First-principles data

We ran r2SCAN meta-GGA on He in an interstitial position in Al2Sc2S2F7 (I4/mmm) and found that its binding energy Eb of one inserted He atom is -0.14 eV, its volume change on inserting one He atom is 1.0 Å3 and its ΔM_tot of the cell on adding one He atom is 0.00 μ_B. We ran r2SCAN meta-GGA on He in an interstitial position in GeSi2N4 (P2_1/m) and found that its binding energy Eb of one inserted He atom is -0.37 eV, its volume change on inserting one He atom is 0.7 Å3 and its ΔM_tot of the cell on adding one He atom is 0.00 μ_B. We ran r2SCAN meta-GGA on He in an interstitial position in Ti3ZrN4 (Cmmm) and found that its binding energy Eb of one inserted He atom is -4.31 eV, its volume change on inserting one He atom is 6.7 Å3 and its ΔM_tot of the cell on adding one He atom is 0.00 μ_B. We ran r2SCAN meta-GGA on He in an interstitial position in alpha-quartz-type gallium(III) arsenate (P3_121) and found that its binding energy Eb of one inserted He atom is -0.56 eV, its volume change on inserting one He atom is 11.5 Å3 and its ΔM_tot of the cell on adding one He atom is 0.00 μ_B. We ran r2SCAN meta-GGA on He in an interstitial position in Ru2Zr4N (Fd-3m) (remark: in a cell of 28 atoms) and found that its binding energy Eb of one inserted He atom is -3.04 eV and its volume change on inserting one He atom is 3.5 Å3. When He in an interstitial position in ULu2O6 (P4_2/mnm) is calculated with r2SCAN meta-GGA, the binding energy Eb of one inserted He atom is -1.01 eV, the volume change on inserting one He atom is 1.8 Å3 and the ΔM_tot of the cell on adding one He atom is 0.00 μ_B. When He in an interstitial position in Al3Ni2Lu (P6/mmm) is calculated with r2SCAN meta-GGA (remark: in a cell of 18 atoms), the binding energy Eb of one inserted He atom is -2.03 eV and the volume change on inserting one He atom is 5.8 Å3. When He in an interstitial position in Rh7Ta4Hf2Sb7 (P1) is calculated with r2SCAN meta-GGA (remark: in a cell of 20 atoms), the binding energy Eb of one inserted He atom is -0.60 eV and the volume change on inserting one He atom is 2.2 Å3. We ran r2SCAN meta-GGA on He in an interstitial position in hafnium zirconate (Cmmm) and found that its binding energy Eb of one inserted He atom is -1.44 eV, its volume change on inserting one He atom is 1.2 Å3 and its ΔM_tot of the cell on adding one He atom is 0.00 μ_B. We ran r2SCAN meta-GGA on He in an interstitial position in Ga3PdNi2 (Cmmm) (remark: in a cell of 18 atoms) and found that its binding energy Eb of one inserted He atom is -0.89 eV and its volume change on inserting one He atom is 2.0 Å3. We ran DFT (PBEsol) on interstitial He in LaRhPdP (Cmcm) and found that its binding energy Eb of one inserted He atom is -1.53 eV, its volume change on inserting one He atom is 4.8 Å3 and its ΔM_tot of the cell on adding one He atom is 0.00 μ_B. When He in an interstitial position in trihafnium tetranitride (P6_3/m) is calculated with r2SCAN meta-GGA, the binding energy Eb of one inserted He atom is -0.06 eV, the volume change on inserting one He atom is 0.3 Å3 and the ΔM_tot of the cell on adding one He atom is 0.00 μ_B.